Computed values

| crystal | symmetry | theory | result |
|---|---|---|---|
| BaZnO2 | Pna21, #33 | r2SCAN | mean electron effective mass 0.38 electron masses |
| LiScGe2O6 | P21/c | HSE06 | calculated least direct gap 5.70 eV; calculated band gap with spin-orbit coupling 5.70 eV |